Calculated properties

r2SCAN on HSE06 geometries run on wurtzite gallium(III) nitride, V_Ga-B_Ga, charge -1, spin 1, about C1 symmetry, nucleus: Ga with 4 N at 1.92 to 1.99 Å, 3.62 Å from the atom with the most spin finished: ⁶⁹Ga nuclear quadrupole coupling eQV_zz/h = 16.4 MHz, site spin magnetisation (Voronoi-cell integration) = -0.007 electrons